Simulation summary

[r2SCAN+rVV10] Fm-3m CoSi2(110) on P6/mmm Li3N(10-10) (remark: this method failed a lab check: work of separation): work of separation = 1.45 J/m²
[r2SCAN+rVV10] tantalum diboride (10-12) [P6/mmm] with a Mo3Ga (100) [Pm-3n] overlayer: work of separation = 4.08 J/m², shortest distance across = 2.20 Å, contact potential = -0.03 eV
[r2SCAN+rVV10] BaNb4O6 (001) [P4/mmm] with a cobalt distannide (101) [I4/mcm] overlayer: work of separation = 0.91 J/m², shortest distance across = 2.32 Å, contact potential = 1.30 eV
[r2SCAN+rVV10] ruthenium (0001) in contact with magnesium tungstate (−111) (wolframite structure) (remark: this method failed a lab check: a work of adhesion's change between two substrates): work of separation = 1.40 J/m², work of adhesion (at most twice the metal's surface energy) = 1.40 J/m², contact angle = 125 degrees